Calculated properties

the reaction Al(hfac)(CH3)2* → Al(hfac)(CH3)* + CH3* on Rh(100) (hfac: hexafluoroacetylacetonate) was studied in harmonic transition-state theory on RPBE//rev-vdW-DF2 (remark: the reactant is unbound in this method, so this means little), where its log10 of the forward rate constant in s⁻¹ (200 °C) equals 12.7, its log10 of the forward rate constant in s⁻¹ (300 °C) equals 12.8 and its log10 of the forward rate constant in s⁻¹ (400 °C) equals 12.8.

Within harmonic transition-state theory on optB88-vdW//rev-vdW-DF2, the decomposition of adsorbed AlF to Al and F adatoms over aluminum-terminated NiAl(100) (remark: the same calculation in rev-vdW-DF2 missed its lab check on barriers) is found to have a log10 of the forward rate constant in s⁻¹ (200 °C) of 6.4, a log10 of the forward rate constant in s⁻¹ (300 °C) of 7.5, a log10 of the forward rate constant in s⁻¹ (400 °C) of 8.2, a log10 of the backward rate constant in s⁻¹ (300 °C, per site at unit coverages) of 5.0 and a log10 of the reaction probability per collision from the gas (300 °C) of 0.0.

the reaction Ru(chd)(CO)3* → Ru(CO)3* + chd* on Ru(0001) precovered with 3.8 CO per nm² (1.59 nm² cell, chd: 1,3-cyclohexadiene) was studied in harmonic transition-state theory on rev-vdW-DF2 (remark: this method missed its lab check on clean surfaces' barriers; only an estimate, as no saddle converged; may be too fast, as any rise to the separated fragments isn't counted), where its log10 of the forward rate constant in s⁻¹ (200 °C) equals -3.3, its log10 of the forward rate constant in s⁻¹ (300 °C) equals -0.4, its log10 of the forward rate constant in s⁻¹ (400 °C) equals 1.7 and its log10 of the reaction probability per collision from the gas (300 °C, if the layer doesn't block it) equals 0.0.

the reaction Si2H6* → 2 SiH3* on Ir(111) precovered with 2.5 Me-amd per nm² (1.61 nm² cell, Me-amd: N,N'-dimethylacetamidinate) was studied in harmonic transition-state theory on r2SCAN+rVV10//rev-vdW-DF2 (remark: the same calculation in rev-vdW-DF2 missed its lab check on clean surfaces' barriers; it may split as it lands; the path may rise further; only an estimate, as no saddle converged), where its log10 of the forward rate constant in s⁻¹ (200 °C) equals 6.2, its log10 of the forward rate constant in s⁻¹ (300 °C) equals 7.0 and its log10 of the forward rate constant in s⁻¹ (400 °C) equals 7.6.